Calculated properties

| compound | space group | system | experiment | method | remark | specific surface energy [J/m^2] |
|---|---|---|---|---|---|---|
| (11-20)-oriented trigonal BaMgAu2Al2 surface | P-3m1, #164 | thickness t = 4.5 Å | - | mBEEF | doubtful: it includes the strain energy of another functional's geometry | 0.85 |
| (11-20)-oriented trigonal CsPbBiCl6 surface | P312, #149 | thickness t = 14.6 Å | - | r2SCAN | - | 0.14 |
| (10-11)-oriented AlB2-type MgB2 surface | P6/mmm, #191 | thickness t = 12.7 Å | - | r2SCAN+rVV10 | - | 2.09 |
| (100)-oriented monoclinic Cu7Al3 surface | C2/m, #12 | thickness t = 6.4 Å | - | r2SCAN+D4 | - | 2.01 |
| (10-10)-oriented hexagonal Nb surface | P63/mmc, #194 | thickness t = 4.7 Å | Nb (Im-3m): mean surface energy 2.1 J/m² (high temperature, printed temperature unit doubtful) | r2SCAN | - | 2.20 |
| (100)-oriented tetragonal YPt5Al2 surface | I4/mmm, #139 | thickness t = 4.1 Å | - | r2SCAN+SOC | doubtful: it includes the strain energy of another functional's geometry | 1.74 |
| Ba3Au3Ag2 | Cmcm | (110) surface, 8.8 Å film | - | LDA | doubtful: it includes the strain energy of another functional's geometry | 0.95 |
| (11-20)-oriented rhombohedral MoSiC2 surface | R3m, #160 | thickness t = 6.2 Å | - | r2SCAN | - | 1.97 |
| Pd4Au5 | I4/mmm | (100) surface, 8.5 Å film | - | EAM (force field) | - | 1.41 |
| (11-20)-oriented hexagonal Y2TeS surface | P63/mmc, #194 | thickness t = 6.0 Å | - | r2SCAN+SOC | doubtful: it includes the strain energy of another functional's geometry | 0.94 |
| (110)-oriented tetragonal Nb4Mn5Al surface | P4/mmm, #123 | thickness t = 6.4 Å | - | PBEsol | - | 2.63 |
| Nb3Si2 | P4/mbm | (100) surface, 13.4 Å film | - | PET-OMAD-S (machine-learned potential) | - | 2.57 |
| (100)-oriented tetragonal V4Ru4Ir5 surface | I4/m, #87 | thickness t = 9.7 Å | - | HSE06 | doubtful: it includes the strain energy of another functional's geometry | 3.39 |
| (100)-oriented tetragonal CoNi2Cu surface | I4/mmm, #139 | thickness t = 5.2 Å | - | PBEsol+SOC | - | 2.51 |
| Mg2Zn2Al | P4/mbm | (100) surface, 6.6 Å film | - | LDA | doubtful: it includes the strain energy of another functional's geometry | 1.11 |
| (11-20)-oriented trigonal ZrTi3C2S2 surface | P3m1, #156 | thickness t = 8.1 Å | - | PET-OMat-S (machine-learned potential) | - | 2.06 |